Calculated properties

Crystal	Symmetry	System	Method	Remark	Result
HfNb6Mo2	-	(001)-cut slab, around 9 Å in thickness, indices relative to the ordered structure's axes, outermost Nb exchanged for Ta	PBEsol+SOC	-	density of electronic states g(E) within roughly 0.2 eV on either side of the Fermi level 1.013 states/eV per atom
MgSc2Au2	P4/mbm	(100) face, film thickness 11.5 Å	BLYP	doubtful: the cells may differ in a second way, such as a distortion that only some of them made, so their differences needn't come from the stated change	density of electronic states g(E) within roughly 0.2 eV on either side of the Fermi level 0.778 states/eV per atom
WMo	-	(100)-cut slab, t ≈ 8 Å, outermost Mo atoms replaced with Ta	DFT-PBEsol	-	E_vac − EF 4.21 eV
Zr	Fm-3m	neutral interstitial boron, supercell size: 27 atoms, reference: pure elements	r2SCAN+SOC	doubtful: it includes the strain energy of another functional's geometry	E_form -0.76 eV